First-principles data

PBEsol gives interstitial Cl at the dislocation whose line lies at 60° to its 1/2⟨110⟩ Burgers vector in Rh (space group Fm-3m, No. 225) (1/2⟨110⟩(111) slip system, dislocation line along ⟨110⟩, one defect every 8.0 Å along the dislocation) a Cl nearest-neighbour distance at the dislocation core of 2.19 Å, a net charge of Cl at the dislocation core from Löwdin population analysis of 0.27 e, a separation between the most favourable binding site and the centre of the dislocation core of 3.8 Å and a percentage excess in Voronoi volume at its preferred site in the pristine core of 3.6 %.